Calculated properties

β-B2O3 [Cmc21], ion: O, by: vacancy, directions: 1; a learned potential (on structures that it relaxed and DFT didn't); O vacancy migration barrier along the lowest-energy path (machine-learning potential) 2.55 eV